| crystal | method | remark | result |
|---|---|---|---|
| gas-phase reaction RuHF2 → RuF + HF | PBE0-D3(BJ) | not checked against measurements; the saddle lies below the separated products | single-step enthalpy barrier at 298 K 142.5 kJ mol⁻¹; one-step entropy change on activation at 298 K and 1 bar 5 J/(mol K) |
| gas-phase dissociation FeI2(CO)4⁺ (rearranged) → FeI2(CO)3 + CO⁺ | ωB97M-V//ωB97X-D3(BJ) | not checked against measurements; a ground state's spin is unsure | ΔE$_{diss}$(0 K) 7.09 eV |